Calculated properties

MgVBr6 (space group R-3) (+3% biaxial strain in the (0001) plane) was studied in GGA-PBEsol, where its volume equals 26.4 Å³ per atom.
scandium phosphide (ScP) (space group Pm-3m) was studied in HSE (remark: doubtful), where its mean Fermi velocity equals 3.489 10⁵ m/s.
lanthanum tantalum niobium oxide (La₂TaNbO₈) (space group C2) (biaxial ε_∥ = +0.8%, (100) plane) was studied in TASK (remark: doubtful), where its hole mass (harmonic mean over directions) equals 1.856 m_e.
Within PBEsol+DMFT, titanium oxide (Ti₃O) (space group R32) is found to have a largest lasting moment of a d shell in the paramagnet of 0.118 μB, a largest instantaneous moment of a d shell of 1.622 μB and a mass enhancement of the quasiparticles of 1.237.
the In-Ni compound InNi₄ (space group Immm) (spin polarization neglected) was studied in GGA-PBEsol, where its density of states within about 0.4 eV of the Fermi level equals 1.557 states/eV per atom and its energy relative to the ferromagnetic start equals 7.98 meV per Ni atom.
Within HSE06@PBE, SrSO3 (space group P21/m) is found to have a calculated band gap of 5.97 eV.
Within r²SCAN, RbGeO (space group I4/mmm) (at a pressure of 1 GPa) is found to have a lattice constant a of 3.977 Å, a lattice constant c of 19.24 Å, a density of 3.800 g/cm³, a mean distance to the nearest neighbour of 2.123 Å, a shortest distance from Ge to its first shell of neighbours of 1.763 Å and a longest distance from Ge to its first shell of neighbours of 1.763 Å.
AuGe₄P₂ (space group C2/m) was studied in GGA-PBEsol, where its volume equals 19.4 Å³ per atom.